DFT results

| Compound | Symmetry | Theory | Lattice constant a [Å] | Lattice constant c [Å] | Density [g/cm³] | Mean distance to the nearest neighbour [Å] | Shortest distance from Ti to its first shell of neighbours [Å] | Longest distance from Ti to its first shell of neighbours [Å] |
|---|---|---|---|---|---|---|---|---|
| TiSiC2 | P63mc | PBEsol | 3.221 | 10.29 | 3.591 | 1.914 | 1.968 | 2.103 |